DFT results

r2SCAN + T-matrix and Boltzmann transport predicts that Rh(Si) in beta-Si3N4 (P63/m) (charge state +1, free-carrier scattering neglected, defect concentration 1 × 10²⁰ cm⁻³, directionally averaged) (remark: this method missed its lab check on dopants that give free carriers; the defect's scattering is probably a little low; may not be converged in the phonon mesh; this method makes the pure crystal's conductivity far too high) has a lattice thermal conductivity κL at 200 K of 83.6 W/mK, a lattice thermal conductivity κL at 400 K of 51.7 W/mK and a lattice thermal conductivity κL at 600 K of 38.9 W/mK.
PBEsol (partly with r2SCAN force constants) + T-matrix and Boltzmann transport predicts that Ir(Ga) in GaAs (charge state +1, 1 unpaired electron, free-carrier scattering neglected, defect concentration 1 × 10²⁰ cm⁻³) (remark: the same calculation in r2SCAN missed its lab check on dopants that give free carriers; the defect's scattering is probably a little low; leaves out scattering by the defect's spin or reorientation; rough, as its electronic state depends on the k-points) has a lattice thermal conductivity κL at 200 K of 19.5 W/mK, a lattice thermal conductivity κL at 400 K of 12.0 W/mK and a lattice thermal conductivity κL at 600 K of 8.72 W/mK.
HSE06 (partly with r2SCAN force constants) + T-matrix and Boltzmann transport predicts that Ag(Zn) in ZnO (charge state -1, free-carrier scattering neglected, defect concentration 1 × 10²⁰ cm⁻³, directionally averaged) (remark: the same calculation in r2SCAN missed its lab check on dopants that give free carriers; the defect's scattering is probably a little low) has a lattice thermal conductivity κL at 200 K of 43.2 W/mK, a lattice thermal conductivity κL at 400 K of 23.5 W/mK and a lattice thermal conductivity κL at 600 K of 15.9 W/mK.
HSE06 (partly with r2SCAN force constants) + T-matrix and Boltzmann transport gives Br replacing As in indium monoarsenide (InAs) (charge +2, defect conc. 1E20 cm-3, w/o free-carrier scattering) (remark: the same calculation in r2SCAN missed its lab check on dopants that give free carriers; the defect's scattering is probably a little low) a lattice thermal conductivity κL at 200 K of 18.7 W/mK, a lattice thermal conductivity κL at 400 K of 10.8 W/mK and a lattice thermal conductivity κL at 600 K of 7.58 W/mK.
r2SCAN + T-matrix and Boltzmann transport gives Y(B) in zinc-blende BP (defect charge +2, Y in a relaxed off-site position, scattering by free carriers excluded, 1e20 defects per cm³) (remark: this method missed its lab check on dopants that give free carriers; rough, as its electronic state depends on the k-points; rough, as an atom is too loosely held to be harmonic; sensitive to a small gap between the defect's levels; its structure depends on the supercell's size) a lattice thermal conductivity κL at 200 K of 121 W/mK, a lattice thermal conductivity κL at 400 K of 82.1 W/mK and a lattice thermal conductivity κL at 600 K of 65.3 W/mK.
PBEsol (partly with r2SCAN force constants) + T-matrix and Boltzmann transport predicts that interstitial P in MgO (Fm-3m) (charge -1, no free-carrier scattering, 1e20 defects/cm³) (remark: the same calculation in r2SCAN missed its lab check on dopants that give free carriers; the defect's scattering is probably a little low) has a lattice thermal conductivity κL at 200 K of 41.3 W/mK, a lattice thermal conductivity κL at 400 K of 25.3 W/mK and a lattice thermal conductivity κL at 600 K of 17.9 W/mK.
r2SCAN + T-matrix and Boltzmann transport predicts that Pt(Si) in zinc-blende SiC (charge state +1, 1 unpaired electron, free-carrier scattering neglected, defect concentration 1 × 10²⁰ cm⁻³) (remark: this method missed its lab check on dopants that give free carriers; the defect's scattering is probably a little low; leaves out scattering by the defect's spin or reorientation; rough, as its electronic state depends on the k-points; sensitive to a small gap between the defect's levels) has a lattice thermal conductivity κL at 200 K of 90.8 W/mK, a lattice thermal conductivity κL at 400 K of 81.6 W/mK and a lattice thermal conductivity κL at 600 K of 67.0 W/mK.
PBEsol (partly with r2SCAN force constants) + T-matrix and Boltzmann transport gives Al(Zn) in ZnTe (N_defect = 1e20 cm^-3, charge state +1, free-carrier scattering omitted) (remark: the same calculation in r2SCAN missed its lab check on dopants that give free carriers; the defect's scattering is probably a little low) a lattice thermal conductivity κL at 200 K of 30.9 W/mK, a lattice thermal conductivity κL at 400 K of 13.7 W/mK and a lattice thermal conductivity κL at 600 K of 8.11 W/mK.
HSE06 (partly with r2SCAN force constants) + T-matrix and Boltzmann transport predicts that Mg(Hf) in monoclinic HfO2 (defect charge +1, spin moment 1 μB, n_def = 1×10²⁰ cm⁻³, scattering by free carriers excluded, direction-averaged) (remark: the same calculation in r2SCAN missed its lab check on dopants that give free carriers; the defect's scattering is probably a little low; leaves out scattering by the defect's spin or reorientation; the host's anharmonic force constants fit less well than usual) has a lattice thermal conductivity κL at 200 K of 12.6 W/mK, a lattice thermal conductivity κL at 400 K of 7.33 W/mK and a lattice thermal conductivity κL at 600 K of 5.35 W/mK.
HSE06 (partly with r2SCAN force constants) + T-matrix and Boltzmann transport predicts that Ag(In) in ZnInGaO4 (R3m) (ordered model, q = 0, 2 unpaired e⁻, defect density 1e20 cm⁻³, orientational average) (remark: the same calculation in r2SCAN missed its lab check; leaves out scattering by the defect's spin or reorientation; the change in the bonds probably reaches beyond the atoms calculated; the real, disordered material conducts heat much less well) has a lattice thermal conductivity κL at 200 K of 39.7 W/mK, a lattice thermal conductivity κL at 400 K of 16.5 W/mK and a lattice thermal conductivity κL at 600 K of 10.4 W/mK.
PBEsol (partly with r2SCAN force constants) + T-matrix and Boltzmann transport predicts that Al(i) in InP (charge state +2, 1 unpaired electron, free-carrier scattering neglected, defect concentration 1 × 10²⁰ cm⁻³) (remark: the same calculation in r2SCAN missed its lab check on dopants that give free carriers; the defect's scattering is probably a little low; leaves out scattering by the defect's spin or reorientation) has a lattice thermal conductivity κL at 200 K of 32.9 W/mK, a lattice thermal conductivity κL at 400 K of 17.5 W/mK and a lattice thermal conductivity κL at 600 K of 11.8 W/mK.
r2SCAN + T-matrix and Boltzmann transport predicts that Ta(Al) in AlSb (neutral defect with 2 unpaired electrons, concentration 1 × 10²⁰ cm⁻³) (remark: this method missed its lab check; leaves out scattering by the defect's spin or reorientation) has a lattice thermal conductivity κL at 200 K of 30.9 W/mK, a lattice thermal conductivity κL at 400 K of 19.0 W/mK and a lattice thermal conductivity κL at 600 K of 13.7 W/mK.
PBEsol (partly with r2SCAN force constants) + T-matrix and Boltzmann transport gives Pt(Al) in alpha-Al2O3 (R-3c) (orientationally averaged, 1×10²⁰ cm⁻³ defects in the -3 charge state, Pt displaced from the lattice site on relaxation, without phonon–carrier scattering) (remark: the same calculation in r2SCAN missed its lab check on dopants that give free carriers; the defect's scattering is probably a little low; may not be converged in the phonon mesh) a lattice thermal conductivity κL at 200 K of 25.0 W/mK, a lattice thermal conductivity κL at 400 K of 15.3 W/mK and a lattice thermal conductivity κL at 600 K of 11.4 W/mK.
r2SCAN + T-matrix and Boltzmann transport predicts that N(i) in wurtzite BeO (charge state -1, free-carrier scattering neglected, defect concentration 1 × 10²⁰ cm⁻³, directionally averaged) (remark: this method missed its lab check on dopants that give free carriers; the defect's scattering is probably a little low) has a lattice thermal conductivity κL at 200 K of 215 W/mK, a lattice thermal conductivity κL at 400 K of 126 W/mK and a lattice thermal conductivity κL at 600 K of 90.9 W/mK.